Calculated properties

1. a C dangling bond (backed by three Si) with added Cl near the interface of Al2O3 on 4H-SiC(0001), 1.1 Å into the 4H-SiC from interface 2, the C face, (000-1), of 4H-SiC against Al2O3: HISS (remark: one site in one model; the site was built around H, so may be tight; a lower structure may be missing; the passivant doesn't stay bonded at the defect; the defect moves or rebonds away from this site; its depth differs with its charge; not checked against measurements) binding energy with respect to atomic Cl (positive = exothermic binding), q = -1 → -1 1.32 eV, BE w.r.t. free Cl atom (positive = bound, midgap EF in 4H-SiC) 1.32 eV, Cl binding energy relative to the gas-phase atom (positive when bound, electron chemical potential at the 4H-SiC CBM) 2.96 eV